Calculated properties

Formula & Space group & System & Functional & Remark & Result & experiment \\
\hline
La2Mo2O9 & P1 & - & r²SCAN & - & low-frequency dielectric constant 22 & - \\
MgPt$_3$O$_6$ & #65 & (021) face & r²SCAN & on (021), O next to Pt, H to O and Pt & activation barrier E$_a$ for H$_2$O(ads) dissociation with the exchange-correlation functional employed 0.04 eV; transition state energy E$_{TS}$ of H$_2$O cleavage (this trial's XC functional) -1.10 eV & - \\
Ba$_4$Cr$_2$WMoO$_{12}$ & #166 & - & r²SCAN & the magnetic order is undecided & net magnetization 0.2 Bohr magnetons per atom & - \\
Zr$_2$In$_3$ & #83 & - & r2SCAN+rVV10 & - & elastic shear modulus 57 GPa; elastic modulus (E) 143 GPa & - \\
CoGaSn & #216 & - & r²SCAN & - & elastic shear modulus 47 GPa; elastic modulus (E) 124 GPa & - \\
Cr2P & Imm2 & no spin & r2SCAN+rVV10 & - & E$_f$ -0.2 eV atom⁻¹ & - \\
MgSnAsP & #24 & - & DD-r2SCANH with spin-orbit coupling & - & offset of the lowest direct gap above the band gap computed with DD-r²SCANH 0.00 eV & - \\
SrCa$_{15}$Al$_{24}$O$_{52}$ & #160 & - & HSE06 & - & theoretical band gap including spin-orbit coupling 5.37 eV & - \\
Cs$_2$Zr$_3$Te$_6$ & #12 & - & r²SCAN & - & E$_f$ -1.2 eV atom⁻¹ & - \\
BeCdGe$_2$P$_4$ & #82 & - & DD-RSH-CAM with spin-orbit coupling & - & theoretical excess of the smallest direct bandgap over the fundamental bandgap at the DD-RSH-CAM level 0.27 eV & - \\
MnSbSe$_4$ & #12 & - & optB86b-vdW & the magnetic order is undecided & maximum local magnetic moment 2.73 μ_B; spontaneous magnetization 0.20 T; magnitude of the spin polarisation P at the Fermi energy 17 %; energy of the lowest non-ferromagnetic order relative to the ferromagnetic state 1 meV per magnetic atom & - \\
BaMn$_2$O$_4$ & #14 & - & r2SCAN+rVV10 & - & density 5.32 g/cm3; energy above the convex hull of competing phases 20 meV/atom; atomisation energy per atom 5.41 eV atom⁻¹ & - \\
TaMo & #65 & - & r²SCAN & - & elastic shear modulus 78 GPa; elastic modulus (E) 211 GPa & - \\
La$_4$Ir$_6$O$_{19}$ & #197 & - & GGA-PBEsol & - & elastic shear modulus 47 GPa; elastic modulus (E) 124 GPa & - \\
MgHg$_4$Se$_5$ & #119 & - & r2SCAN+rVV10 & - & density 7.15 g/cm3; energy above the convex hull of competing phases 31 meV/atom; atomisation energy per atom 2.30 eV atom⁻¹; D(E$_F$) 0.00 per eV per atom & - \\
Y$_{11}$OsF$_{36}$ & #1 & - & r²SCAN & - & compression modulus 133 GPa & - \\
CaVSi$_4$O$_{11}$ & #33 & - & r2SCAN+U & - & compression modulus 43 GPa & - \\
Ba$_7$W$_{16}$O$_{48}$Te & #1 & - & r2SCAN+U & - & elastic shear modulus 37 GPa; elastic modulus (E) 99 GPa & - \\
MoPt$_2$ & #71 & (015) face & RPBE & - & surface formation energy 2.1 J/m² & - \\
PdSi$_{64}$ & #215 & - & r²SCAN & - & average volume per atom 20 Å³/atom & - \\
AgCd$_2$InS$_4$ & #31 & carriers: holes & HSE06 & - & HSE06 hole effective mass along the lightest direction 0.95 m_0; largest eigenvalue of the HSE06 hole effective mass tensor 1.67 m_0; assured hole density-of-states effective mass (HSE06) 1.53 m_0; N$_v$*K* for holes (HSE06) 1.3; assured hole complexity factor calculated with the HSE06 hybrid functional 1.3; minimum vertical separation between the two highest valence bands near the VBM (HSE06) 0.02 eV & - \\
FeB-type YPt & - & (001) face & r²SCAN & - & vacuum work function 3.2 eV & - \\
Ca$_3$MoO$_6$ & #14 & - & r²SCAN & - & theoretical band gap E$_g$ 2.8 eV & - \\
Cd2AsBr & I-42d & neutral Br vacancy & r²SCAN & - & change in total cell magnetization due to one vacancy 0.00 μ_B & - \\
Ba2LuAgO4 & P4/mmm & - & HSE06 & - & theoretical band gap E$_g$ 2.9 eV & - \\
CsHg2 & Imma & - & r2SCAN+rVV10 & - & net magnetization 0.0 Bohr magnetons per atom & - \\
Y$_5$Ga$_3$ & #193 & (10-11) face & r²SCAN & - & surface formation energy 1.2 J/m² & - \\
geikielite (MgTiO$_3$) & - & - & HSE06 & - & theoretical band gap E$_g$ 5.3 eV & band gap = 3.7 eV (298 K) \\
AsSe$_2$S & #1 & - & vdW-DF-cx & - & net magnetization 0.0 Bohr magnetons per atom & - \\
SrCdGa3 & I-4m2 & - & r²SCAN & - & net magnetization 0.0 Bohr magnetons per atom & - \\
Cu$_3$GeO$_4$ & #31 & - & r²SCAN & - & average volume per atom 12 Å³/atom & - \\
Sr$_3$MgGe$_2$O$_8$ & #15 & (010) face & r²SCAN & - & surface formation energy 1.1 J/m² & - \\